When an In atom (bonded to 4 O; to 5 O without the defect; 2.64 Å from the defect) at an O vacancy (charge +2; the missing O was bonded to 2 In and 2 Zn; nearest metals Zn at 2.2 Å, In at 2.5 Å, Zn at 2.6 Å, In at 2.6 Å and Zn at 3.3 Å) in amorphous indium zinc oxide with an atomic In:Zn ratio of 1:2 is calculated with r²SCAN (remark: not checked against measurements; a learned potential made the glass; without the cell's charged background, about 0.2 eV higher per unit of positive charge; with the core hole its sign may differ), the initial-state In 1s core-level binding energy shift relative to the In average in the defect-free film is 0.13 eV and the initial-state In 1s core-level binding energy shift relative to the same atom in the defect-free structure is 0.35 eV. When Ru(Mg) in magnesium aluminum oxide spinel is calculated with r²SCAN, the Bader charge of the Ru atom in charge state -2 is -0.08 e.